HSE predicts that A15 Ti3Au has a lowest optical phonon at the zone centre (negative if imaginary) of 109.8 cm⁻¹.
r²SCAN predicts that Ti2Mo2C3 [No. 12] (+2.25% biaxial strain in the (001) plane, other dimensions held) has a mean distance to the nearest neighbour of 2.108 Å, a shortest distance from Mo to its first shell of neighbours of 2.108 Å and a longest distance from Mo to its first shell of neighbours of 2.170 Å.
PBEsol+DMFT gives Sc3CoPd2Ag3Zn3 [No. 44] a calculated band gap of 0.0 eV.
HSE gives In2Ga2AsP2Sb [No. 3] (at 2 GPa) a calculated smallest direct gap of 0.707 eV.
WC gives V2NiSi2 [P4/mbm] a density of states within about 0.2 eV of the Fermi level of 0.858 states/eV per atom.
r2SCAN+SOC gives RbIn2IBr2 [No. 139] a volume of 41 Å³ per atom.
r²SCAN predicts that chalcopyrite CuBS2 has an elastic constant C44 of 87.51 GPa, a highest zone-centre vibration of the computed cell of 653.9 cm⁻¹, a Poisson's ratio (Hill average) of 0.263, a longitudinal speed of sound in a polycrystal of 7.247 km/s, a transverse speed of sound in a polycrystal of 4.112 km/s and an elastic Debye temperature of 564.1 K.
r²SCAN predicts that WMnNiAl [No. 216] has a density of 10.70 g/cm³, a mean distance to the nearest neighbour of 2.538 Å, a lattice constant a of 5.862 Å and a mean distance from the Ni site to its 8 nearest neighbours of 2.538 Å.